First-principles data

compound; space group; experiment; theory; result
CsReF₆; R3̄, #148; -; r2SCAN shifted to the HSE06 gap; "static index of refraction (electronic only) 1.57; clamped-ion dielectric permittivity ε(∞) 2.47; refractive index at a wavelength of 589 nm 1.29; optical anisotropy Δn in the long-wavelength limit 0.048; refractive-index anisotropy at 589 nm 0.369; direct absorption edge (α = 1 μm⁻¹) 2.01 eV"
RbSmGeS₄; P2₁/m, #11; -; r2SCAN+rVV10 shifted to the HSE06 gap; "static index of refraction (electronic only) 2.20; clamped-ion dielectric permittivity ε(∞) 4.85; refractive index at a wavelength of 589 nm 2.29; optical anisotropy Δn in the long-wavelength limit 0.093; refractive-index anisotropy at 589 nm 0.114; Abbe value 18"
ordered WSe₁.₅S₀.₅; P6̄m2, #187; -; r2SCAN+rVV10 shifted to the HSE06 gap; "static index of refraction (electronic only) 3.45; clamped-ion dielectric permittivity ε(∞) 11.9; refractive index at a wavelength of 589 nm 4.28; optical anisotropy Δn in the long-wavelength limit 0.690; refractive-index anisotropy at 589 nm 1.500; direct absorption edge (α = 1 μm⁻¹) 1.86 eV"
NaBa₂NpO₆; C2/m, #12; -; r2SCAN shifted to the HSE06 gap + spin-orbit coupling; "static index of refraction (electronic only) 1.98; clamped-ion dielectric permittivity ε(∞) 3.91; refractive index at a wavelength of 589 nm 2.03; optical anisotropy Δn in the long-wavelength limit 0.021; refractive-index anisotropy at 589 nm 0.022; Abbe value 20"
MgSiF₆·6H₂O; P2₁/c, #14; MgSiF6(H2O)6 (trigonal): refractive index 1.3439 (at 589 nm); r2SCAN+rVV10 shifted to the HSE06 gap; "static index of refraction (electronic only) 1.36; clamped-ion dielectric permittivity ε(∞) 1.86; refractive index at a wavelength of 589 nm 1.37; optical anisotropy Δn in the long-wavelength limit 0.021; refractive-index anisotropy at 589 nm 0.021; Abbe value 110"
SrPa₂PuO₈; I4̄m2, #119; -; r2SCAN shifted to the HSE06 gap; "static index of refraction (electronic only) 2.19; clamped-ion dielectric permittivity ε(∞) 4.78; refractive index at a wavelength of 589 nm 2.25; optical anisotropy Δn in the long-wavelength limit 0.009; refractive-index anisotropy at 589 nm 0.012; Abbe value 26"
Sc(NH₃)Br₃; P1̄, #2; -; r2SCAN+rVV10 shifted to the HSE06 gap; "static index of refraction (electronic only) 1.86; clamped-ion dielectric permittivity ε(∞) 3.46; refractive index at a wavelength of 589 nm 1.91; optical anisotropy Δn in the long-wavelength limit 0.062; refractive-index anisotropy at 589 nm 0.071; Abbe value 23"
Tl₃PaS₄; Cmmm, #65; -; r2SCAN shifted to the HSE06 gap + spin-orbit coupling; "static index of refraction (electronic only) 2.78; clamped-ion dielectric permittivity ε(∞) 7.75; refractive index at a wavelength of 589 nm 3.15; optical anisotropy Δn in the long-wavelength limit 0.132; refractive-index anisotropy at 589 nm 0.202; direct absorption edge (α = 1 μm⁻¹) 1.82 eV"
Na₂GaMoF₈; Cmmm, #65; -; r2SCAN+U shifted to the HSE06 gap; "static index of refraction (electronic only) 1.48; clamped-ion dielectric permittivity ε(∞) 2.18; refractive index at a wavelength of 589 nm 1.49; optical anisotropy Δn in the long-wavelength limit 0.043; refractive-index anisotropy at 589 nm 0.045; Abbe value 66"
Ba₂MnPdO₆; R3̄m, #166; -; r2SCAN+U shifted to the HSE06 gap; "static index of refraction (electronic only) 2.69; clamped-ion dielectric permittivity ε(∞) 7.22; refractive index at a wavelength of 589 nm 3.29; optical anisotropy Δn in the long-wavelength limit 0.048; refractive-index anisotropy at 589 nm 0.396; direct absorption edge (α = 1 μm⁻¹) 1.73 eV"
AgRhMo₂O₈; P3̄m1, #164; -; r2SCAN shifted to the HSE06 gap; "static index of refraction (electronic only) 2.21; clamped-ion dielectric permittivity ε(∞) 4.89; refractive index at a wavelength of 589 nm 2.31; optical anisotropy Δn in the long-wavelength limit 0.090; refractive-index anisotropy at 589 nm 0.145; Abbe value 14"
Ra₂PuS₆; P4₂/nmc, #137; -; r2SCAN+rVV10 shifted to the HSE06 gap; "static index of refraction (electronic only) 2.53; clamped-ion dielectric permittivity ε(∞) 6.40; refractive index at a wavelength of 589 nm 2.45; optical anisotropy Δn in the long-wavelength limit 0.083; refractive-index anisotropy at 589 nm 0.634; direct absorption edge (α = 1 μm⁻¹) 1.56 eV"
CsAg2CrCl8; P-1; -; r2SCAN+U+rVV10 shifted to the HSE06 gap; "static index of refraction (electronic only) 2.15; clamped-ion dielectric permittivity ε(∞) 4.62; refractive index at a wavelength of 589 nm 1.79; optical anisotropy Δn in the long-wavelength limit 0.661; refractive-index anisotropy at 589 nm 1.079; direct absorption edge (α = 1 μm⁻¹) 1.45 eV"
CuAuSe3S; P21/m; -; r2SCAN shifted to the HSE06 gap; "static index of refraction (electronic only) 3.72; clamped-ion dielectric permittivity ε(∞) 13.8; refractive index at a wavelength of 589 nm 4.56; optical anisotropy Δn in the long-wavelength limit 0.651; refractive-index anisotropy at 589 nm 2.087; direct absorption edge (α = 1 μm⁻¹) 1.28 eV"
Cu2HgGeSe2S2; Fmm2; -; r2SCAN shifted to the HSE06 gap; "static index of refraction (electronic only) 3.18; clamped-ion dielectric permittivity ε(∞) 10.1; refractive index at a wavelength of 589 nm 3.50; optical anisotropy Δn in the long-wavelength limit 0.137; refractive-index anisotropy at 589 nm 0.232; direct absorption edge (α = 1 μm⁻¹) 0.87 eV"
FrBi4F13; I-4; -; r2SCAN shifted to the HSE06 gap; "static index of refraction (electronic only) 1.73; clamped-ion dielectric permittivity ε(∞) 3.01; refractive index at a wavelength of 589 nm 1.76; optical anisotropy Δn in the long-wavelength limit 0.007; refractive-index anisotropy at 589 nm 0.006; Abbe value 46"